## a free-standing (001) film of 6 cation layers cut from monoclinic (P21/c) HfO2, 2×1 cell, bare, doped with 1 Nb for Hf and 1 N for O per 53 Å² cell, dopants in the middle layers
r2SCAN+rVV10 results
remark: not checked against measurements
shortest Nb–N distance: 1.93 angstrom
mean change in the vectors of bonds distant from the dopant sites: 0.01 angstrom